B2Ga2O7Rb2(010) surface in P21/c, outermost layer O, subsurface 2 O, from the bulk band edges by r²SCAN => electron affinity 2.28 eV
A15 Nb3Pt(100) surface, outermost layer a half-occupied layer of Nb, subsurface Nb2Pt by r²SCAN => average surface stress (fxx + fyy)/2 (positive in tension) 2.9 N/m
Ni3PdSi4(010) surface in Pmm2, outermost layer a half-occupied layer of PdSi, subsurface NiSi by r²SCAN => surface formation energy 1.20 J/m²
Ba2MgMoO6(111) surface in Fm-3m, outermost layer a half-occupied layer of Mg, subsurface BaO3, from the bulk band edges by HSE => electron affinity 1.39 eV
Fe7W6 μ phase(01-12) surface, outermost layer W2Fe2, subsurface Fe by r²SCAN => work function φ 4.54 eV
La2O6RhY in P21/c, vacancy on the Rh sublattice (V(Rh)) by HSE => transition level ε(2-/3-) measured from the VBM 0.60 eV, transition level ε(2-/3-) measured down from the CBM 3.03 eV
Al2O3 in R-3c, diffusion of interstitial Cl, corundum, +1 charge state by HSE => migration barrier for 3D percolation 1.69 eV
Ca2MgWO6 in P21/c, (001) surface, ending in 2 O over MgW, from the bulk band edges by r²SCAN => IP 6.93 eV
Si, Au at a substitutional site adjacent to a H interstitial (Au(Si)–H(i)) by HSE => association energy (> 0 is attractive) for Au(Si)^× + H(i)^• -> (Au(Si)-H(i))^• 0.79 eV, association energy (> 0 is attractive) for Au(Si)′ + H(i)^• -> (Au(Si)-H(i))^× 1.27 eV, association energy (> 0 is attractive) for Au(Si)^× + H(i)′ -> (Au(Si)-H(i))′ 1.55 eV, association energy (> 0 is attractive) for Au(Si)′ + H(i)′ -> (Au(Si)-H(i))′′ 1.23 eV
Hf3O8Zr in P1, native Zr interstitial (Zr(i)) by HSE (remark: further charges may be stable) => transition level ε(4+/3+) measured from the VBM 3.58 eV, transition level ε(4+/3+) measured down from the CBM 2.20 eV, transition level ε(3+/2+) measured from the VBM 3.67 eV, transition level ε(3+/2+) measured down from the CBM 2.11 eV, transition level ε(2+/+) measured from the VBM 3.82 eV, transition level ε(2+/+) measured down from the CBM 1.96 eV
Cr3O8Sr2(001) surface in P-1, outermost layer Sr, subsurface 4 O by r2SCAN+U => m_loc of the uppermost Cr sites 1.74 μ_B
wolframite InTaO4 in P2/c, interstitial Ta by HSE (remark: further charges may be stable) => transition level ε(+/0) measured from the VBM 4.55 eV, transition level ε(+/0) measured down from the CBM 0.75 eV